1. Y₃AlO₆ (Cmc2₁, No. 36), 9 GPa: optB86b-vdW (remark: doubtful: it includes the strain energy of another functional's geometry) enthalpy with the R3 phase taken as zero -86.06 meV/atom